{"formula": "am-InGaZnO4", "case": "O atom (bonded to 2 In, 1 Ga and 1 Zn; 3.10 Å from the defect) at interstitial H (charge -1; as H on metal; nearest metals In at 1.8 Å, In at 2.0 Å, Ga at 3.0 Å, Ga at 3.0 Å and In at 3.1 Å)", "xc": "r2SCAN", "remark": "such values missed their lab check; a learned potential made the glass; usually not the lowest form at this charge; includes a lasting rearrangement of the glass", "C_Q(¹⁷O) [MHz]": -2.26, "electric-field-gradient (EFG) asymmetry η": 0.62}